## La4Sb3 in I-43d, neutral La vacancy, 28-atom cell
GGA-PBE results
remark: doubtful
density of states within about 0.4 eV of the Fermi level: 0.875 states/eV per atom

## monoclinic BiSb₅As₆ in Cm, No. 8
GGA-PBE results
density of states within about 0.4 eV of the Fermi level: 0.177 states/eV per atom
energy of mixing from SbAs and BiAs in the C2/m structure: 1.140 meV/atom

## monoclinic Ca₂InN in P2₁/m, No. 11, oxygen-on-nitrogen substitution (O(N)), sublattice concentration 1/8
GGA-PBE results
density of states within about 0.4 eV of the Fermi level: 0.242 states/eV per atom

## monoclinic Si₂CGe in Cm, No. 8, neutral silicon monovacancy (V(Si)) (site 6 of 6), cell size N_atoms = 24
GGA-PBEsol results
density of states within about 0.4 eV of the Fermi level: 0.232 states/eV per atom